CdZnZr4O (P-1) by vdW-DF-cx (remark: doubtful: it includes the strain energy of another functional's geometry) → energy of mixing from Zr4Zn2O and Zr4Cd2O in the C2/m structure 17.66 meV/atom